compound & theory & remark & result \\
\hline
elementary step Ti(CH3)2* → Ti(CH2)(CH3)* + H* over the silicon-terminated (021) facet of C49-phase TiSi2 (axis convention a < c < b) & r²SCAN+rVV10//rev-vdW-DF2 & the same calculation in rev-vdW-DF2 missed its lab check; a bond is so stretched that an adsorbate may be little more than its pieces; the barrier may be far too high, as the path may not begin at the reactant's lowest pose & activation barrier from the adsorbed reactant 0.78 eV \\
CF3C(O)CO* dissociation into CF3CO* and CO* on Rh(211) & r²SCAN+rVV10//rev-vdW-DF2 & the same calculation in rev-vdW-DF2 missed its lab check; the slab's lower magnetic state isn't used & activation barrier from the adsorbed reactant 0.41 eV \\
surface reaction cyclo[CH2CH2CHCHCH](ads) → CpH(ads) + H(ads) on Ni/Si-terminated NiSi(111) & RPBE//rev-vdW-DF2 & - & activation barrier from the adsorbed reactant 1.48 eV \\
surface decomposition of SiF3N(CH3)2* to SiF2N(CH3)2* + F* on the Si termination of NiSi2(111) & optB88-vdW//rev-vdW-DF2 & the same calculation in rev-vdW-DF2 missed its lab check; DFT didn't follow the whole path & activation barrier from the adsorbed reactant 0.60 eV; energy of the transition state relative to the gas-phase reactant -0.01 eV \\